Calculated properties

Within optB86b-vdW, BiCdTe (space group R-3m) is found to have a net spin moment of 0.00 μ_B/atom. Within r²SCAN+rVV10, BeAl2Ge2As4 (space group P1) is found to have a formation enthalpy of -0.36 eV atom⁻¹.